VPd$_{6}$Ag [P4/mmm, No. 123] by DFT (r2SCAN) → shear modulus 56.6 GPa, Young's modulus 153 GPa, Poisson ratio 0.35, density 11.1 g/cm³, hydrostatic bulk modulus 171 GPa, universal anisotropy index 1.6
RhBi3 [Pnma] by r²SCAN+rVV10 → shear modulus 17.8 GPa, Young's modulus 47.6 GPa, Poisson ratio 0.34, density 11.2 g/cm³, hydrostatic bulk modulus 48.5 GPa, universal anisotropy index 0.43; vs expt.: density = 11.34 g/cm³ (powder, 293 K, annealed at 250 C, immersion in CCl4)